cubic thallium hexachloroplatinate (#225)
functional: r2SCAN+rVV10
density: 5.95 g/cm³
energy above competing phases: -127 meV/atom
cohesive energy: 3.09 eV/atom
observed: density 5.76 g/cm³ (290 K)